Q: What does HSE06+BSE give for SrPbHf2O6 in Imm2, no. 44?
A: The n at 589 nm including e–h interaction is 2.397.